DFT results

We ran scalar-relativistic r2SCAN on a neutral Na atom interacting with a neutral La atom in vacuum (best candidate found for the electronic ground state) and found that its energy of the next electron configuration found above the lowest (2 Å apart) is 0.10 eV, its energy of the next electron configuration found above the lowest (2.2 Å apart) is 0.14 eV, its energy of the next electron configuration found above the lowest (2.4 Å apart) is 0.20 eV, its energy of the next electron configuration found above the lowest (2.6 Å apart) is 0.26 eV and its energy of the next electron configuration found above the lowest (2.8 Å apart) is 0.13 eV.
When a neutral Be atom interacting with a neutral Ti atom in vacuum (best candidate found for the electronic ground state) is calculated with scalar-relativistic r2SCAN, the energy of the next electron configuration found above the lowest (1.3 Å apart) is 0.83 eV, the energy of the next electron configuration found above the lowest (1.4 Å apart) is 0.40 eV, the energy of the next electron configuration found above the lowest (1.6 Å apart) is 0.32 eV, the energy of the next electron configuration found above the lowest (1.8 Å apart) is 0.52 eV, the energy of the next electron configuration found above the lowest (2 Å apart) is 0.02 eV and the energy of the next electron configuration found above the lowest (2.2 Å apart) is 0.14 eV.
When a neutral Mg atom interacting with a neutral Pb atom in vacuum (best candidate found for the electronic ground state) is calculated with scalar-relativistic r2SCAN, the energy of the next electron configuration found above the lowest (1.4 Å apart) is 0.27 eV, the energy of the next electron configuration found above the lowest (1.5 Å apart) is 0.42 eV, the energy of the next electron configuration found above the lowest (1.6 Å apart) is 0.59 eV, the energy of the next electron configuration found above the lowest (1.8 Å apart) is 0.97 eV and the energy of the next electron configuration found above the lowest (2.6 Å apart) is 0.94 eV.
We ran scalar-relativistic r2SCAN on an isolated pair of neutral Be and Lu atoms (lowest electronic state found) and found that its energy of the next electron configuration found above the lowest (1.3 Å apart) is 0.86 eV, its energy of the next electron configuration found above the lowest (1.4 Å apart) is 0.61 eV, its energy of the next electron configuration found above the lowest (1.5 Å apart) is 0.35 eV, its energy of the next electron configuration found above the lowest (1.6 Å apart) is 0.11 eV, its energy of the next electron configuration found above the lowest (1.8 Å apart) is 0.41 eV and its energy of the next electron configuration found above the lowest (2 Å apart) is 0.70 eV.